Q: What does ωB97M(2)//PBE0-D3(BJ) give for the gas-phase reaction [B(CF3)3]2 → 2 B(CF3)3 (remark: not checked against measurements; a species has a lower, rearranged form; the dimer is a loose pair)?
A: The heat of dissociation at 298 K is 26.5 kJ mol⁻¹.

Task: estimate the ωB97M-V//PBE0-D3(BJ) result for the gas-phase reaction [Mo(OEt)5]2 → 2 Mo(OEt)5 (remark: not checked against measurements; a ground state's spin is unsure).
Answer: heat of dissociation at 298 K 142.3 kJ mol⁻¹, ΔG_r at 298 K and 1 bar 67 kJ mol⁻¹, ΔG_r at 500 K and 1 bar 18 kJ mol⁻¹ and ΔG_r at 700 K and 1 bar -29 kJ mol⁻¹

Task: estimate the ωB97M-V//PBE0-D3(BJ) result for the gas-phase reaction [HfCl4]2 → 2 HfCl4 (remark: not checked against measurements).
Answer: heat of dissociation at 298 K 37.5 kJ mol⁻¹, ΔG_r at 298 K and 1 bar -8 kJ mol⁻¹, ΔG_r at 500 K and 1 bar -42 kJ mol⁻¹ and ΔG_r at 700 K and 1 bar -76 kJ mol⁻¹

Task: estimate the CCSD(T)//PBE0-D3(BJ) result for the gas-phase reaction [ZnClBr]2 → 2 ZnClBr (remark: not checked against measurements).
Answer: heat of dissociation at 298 K 90.6 kJ mol⁻¹

Task: estimate the PBE0-D3(BJ) result for the gas-phase reaction [Sb(OSiMe3)3]2 → 2 Sb(OSiMe3)3 (remark: not checked against measurements; the dimer is a loose pair).
Answer: heat of dissociation at 298 K 69.7 kJ mol⁻¹ and reaction entropy at 298 K and 1 bar 242 J/(mol K)

Task: estimate the ωB97M-V//PBE0-D3(BJ) result for the gas-phase reaction [Ga(SMe)3]2 → 2 Ga(SMe)3 (remark: not checked against measurements).
Answer: heat of dissociation at 298 K 118.8 kJ mol⁻¹, ΔG_r at 298 K and 1 bar 56 kJ mol⁻¹, ΔG_r at 500 K and 1 bar 17 kJ mol⁻¹ and ΔG_r at 700 K and 1 bar -21 kJ mol⁻¹

Task: estimate the ωB97M-V//PBE0-D3(BJ) result for the gas-phase reaction [InH2(NMe2)]2 → 2 InH2(NMe2) (remark: not checked against measurements).
Answer: heat of dissociation at 298 K 202.1 kJ mol⁻¹, ΔG_r at 298 K and 1 bar 144 kJ mol⁻¹, ΔG_r at 500 K and 1 bar 103 kJ mol⁻¹ and ΔG_r at 700 K and 1 bar 64 kJ mol⁻¹

Q: What does ωB97M-V//PBE0-D3(BJ) give for the gas-phase reaction [Hf(NCO)4]2 → 2 Hf(NCO)4 (remark: not checked against measurements)?
A: The heat of dissociation at 298 K is 100.0 kJ mol⁻¹, the ΔG_r at 298 K and 1 bar is 49 kJ mol⁻¹, the ΔG_r at 500 K and 1 bar is 12 kJ mol⁻¹ and the ΔG_r at 700 K and 1 bar is -24 kJ mol⁻¹.

Q: What does ωB97M(2)//PBE0-D3(BJ) give for the gas-phase reaction [Cd(OH)2]2 → 2 Cd(OH)2 (remark: not checked against measurements; a structure keeps a stray imaginary mode)?
A: The heat of dissociation at 298 K is 143.1 kJ mol⁻¹.

Q: What does ωB97M-V//PBE0-D3(BJ) give for the gas-phase reaction [B(iPr)3]2 → 2 B(iPr)3 (remark: not checked against measurements; the dimer is a loose pair)?
A: The heat of dissociation at 298 K is 15.1 kJ mol⁻¹, the ΔG_r at 298 K and 1 bar is -29 kJ mol⁻¹, the ΔG_r at 500 K and 1 bar is -64 kJ mol⁻¹ and the ΔG_r at 700 K and 1 bar is -99 kJ mol⁻¹.

Q: What does ωB97M-V//PBE0-D3(BJ) give for the gas-phase reaction [AlH2(vinyl)]2 → 2 AlH2(vinyl) (remark: not checked against measurements)?
A: The heat of dissociation at 298 K is 128.2 kJ mol⁻¹, the ΔG_r at 298 K and 1 bar is 76 kJ mol⁻¹, the ΔG_r at 500 K and 1 bar is 37 kJ mol⁻¹ and the ΔG_r at 700 K and 1 bar is -2 kJ mol⁻¹.

Q: What does ωB97M(2)//PBE0-D3(BJ) give for the gas-phase reaction [Bi(OEt)3]2 → 2 Bi(OEt)3 (remark: not checked against measurements)?
A: The heat of dissociation at 298 K is 90.2 kJ mol⁻¹.

Q: What does r2SCAN-D4//PBE0-D3(BJ) give for the gas-phase reaction [Zn(vinyl)Cl]2 → 2 Zn(vinyl)Cl (remark: not checked against measurements)?
A: The heat of dissociation at 298 K is 77.4 kJ mol⁻¹.

Task: estimate the PBE0-D3(BJ) result for the gas-phase reaction [WMe5]2 → 2 WMe5 (remark: not checked against measurements).
Answer: heat of dissociation at 298 K 12.9 kJ mol⁻¹ and reaction entropy at 298 K and 1 bar 284 J/(mol K)

Task: estimate the ωB97M(2)//PBE0-D3(BJ) result for the gas-phase reaction [Mo(OH)4]2 → 2 Mo(OH)4 (remark: not checked against measurements; a ground state's spin is unsure).
Answer: heat of dissociation at 298 K 193.7 kJ mol⁻¹

Q: What does r2SCAN-D4//PBE0-D3(BJ) give for the gas-phase reaction [Cu(NEt2)]2 → 2 Cu(NEt2) (remark: not checked against measurements)?
A: The heat of dissociation at 298 K is 245.8 kJ mol⁻¹.